First-principles data

monoclinic P21/c HfO$_2$ with 6.25% cation-site Sc doping and 1.56% of O sites vacant for charge compensation, polar-phase (111) in-plane lattice, ε$_∥$ = -3%, this phase in its lowest-energy epitaxial orientation, single quasirandom Hf$_{30}$Sc$_2$O$_{63}$ supercell | r2SCAN+rVV10 (remark: the monoclinic phase is strongly distorted) | mean biaxial stress (tension positive) -5.6 GPa